{"compound": "GaGeO3", "space_group": "C2/c", "method": "r²SCAN", "E_form [eV per atom]": -1.6}
{"compound": "Ag2SiS3", "space_group": "Cmc2_1", "method": "HSE06", "E_form [eV per atom]": -0.5}